Simulation summary

LaScCu2Ni2 (P-3m1) by PBEsol → density of states within about 0.4 eV of the Fermi level 0.658 states/eV per atom, energy of mixing from LaScCu4 and LaScNi4 in the P6/mmm structure -7.965 meV/atom
TiNi2Si6 (P-3m1), Sc dopant on a Ti site (Sc_Ti), on 1 of 4 sublattice sites by r2SCAN+SOC → density of states within about 0.4 eV of the Fermi level 0.302 states/eV per atom
FeCo4Pt, (10-10) film, about 10 Å thick, with Mn for the outermost Co by PBEsol → work function 4.01 eV
MgPt2Ga (I4/mmm), neutral Ga vacancy (V_Ga), vs. pure elements, 32 atoms/cell by HSE06 (remark: doubtful: it includes the strain energy of another functional's geometry) → formation energy 1.43 eV
TlIn5S6 (P21/m) by HSE06 → calculated widest gap near the Fermi level 1.823 eV, calculated gap between filled and empty levels 1.823 eV
Sr2AgGa3Ge4 (C222) by PBEsol → density of states within about 0.4 eV of the Fermi level 0.314 states/eV per atom
FeCo5Ni2 (I4/mmm), (100) surface, 8.7 Å film by r2SCAN → mean distance to the nearest neighbour 2.435 Å, distance between the film's outermost nuclei 7.008 Å, shortest distance between two atoms 2.409 Å
Pd3AuTe8 (C2/m), neutral Au antisite on the Pd site (Au_Pd) (site 2 of 2), vs. pure elements, 36 atoms/cell by HSE06 (remark: doubtful: it includes the strain energy of another functional's geometry) → formation energy 1.02 eV